MgSiAsP (Cc, No. 9), silicon-on-magnesium antisite defect | DFT-HSE06 | transition level ε(2+/+) measured from the VBM: 1.29 eV | transition level ε(2+/+) measured down from the CBM: 0.58 eV | transition level ε(+/0) measured from the VBM: 1.52 eV | transition level ε(+/0) measured down from the CBM: 0.35 eV
SiAs4Se8 (F-43m), interstitial H | DD-RSH-CAM | transition level ε(+/0) measured from the VBM: 1.00 eV | transition level ε(+/0) measured down from the CBM: 0.00 eV
LiNbO3-type zinc metatitanate, aluminum at the zinc position | DFT-HSE06 (remark: further charges may be stable) | transition level ε(+/0) measured from the VBM: 3.65 eV | transition level ε(+/0) measured down from the CBM: 0.92 eV
In4Sn3O12 (P1), interstitial Sn | DD-RSH-CAM (remark: further charges may be stable) | transition level ε(+/0) measured from the VBM: 3.76 eV | transition level ε(+/0) measured down from the CBM: 0.00 eV
MgZn3Se4 (P-43m), Cr on Mg's site | DFT-HSE06 | transition level ε(+/0) measured from the VBM: 0.61 eV | transition level ε(+/0) measured down from the CBM: 2.02 eV | transition level ε(0/−) measured from the VBM: 2.33 eV | transition level ε(0/−) measured down from the CBM: 0.30 eV
Ba2MgSi2O7 (C2/c), Li on Mg's site | DD-RSH-CAM (remark: further charges may be stable) | transition level ε(0/−) measured from the VBM: 2.61 eV | transition level ε(0/−) measured down from the CBM: 5.85 eV
CdAg$_2$GeTe$_2$Se$_2$ (C2, No. 5), tellurium monovacancy | DD-RSH-CAM (remark: further charges may be stable) | transition level ε(2+/0) measured from the VBM: 0.15 eV | transition level ε(2+/0) measured down from the CBM: 0.86 eV
layered perovskite In$_2$La$_2$BaO$_7$, magnesium at the lanthanum position | DFT-HSE06 (remark: further charges may be stable) | transition level ε(+/0) measured from the VBM: 0.11 eV | transition level ε(+/0) measured down from the CBM: 3.97 eV | transition level ε(0/−) measured from the VBM: 0.40 eV | transition level ε(0/−) measured down from the CBM: 3.68 eV
heidornite (Na$_2$Ca$_3$B$_5$O$_{18}$S$_2$H$_2$Cl), fluorine at the oxygen position, on the 8f position with (x, y, z) = (0.15, 0.14, 0.27) | r2SCAN with HSE06 band edges | transition level ε(+/−) measured from the VBM: 5.15 eV | transition level ε(+/−) measured down from the CBM: 2.36 eV
CsErZnSe3 (Cmcm), Cs vacancy | DD-RSH-CAM (remark: further charges may be stable; 4f levels left out) | transition level ε(0/−) measured from the VBM: 0.18 eV | transition level ε(0/−) measured down from the CBM: 3.46 eV
orthorhombic germanium monosulfide, nitrogen at the sulfur position | r2SCAN+rVV10 with HSE06 band edges | transition level ε(0/−) measured from the VBM: 0.27 eV | transition level ε(0/−) measured down from the CBM: 1.42 eV
hexagonal La2O3 (P-3m1), Sr on La's site next to Zr on La's site | DFT-r2SCAN (remark: the host may rearrange around Sr_La–Zr_La(+1)) | transition level ε(+/0) measured from the VBM: 0.10 eV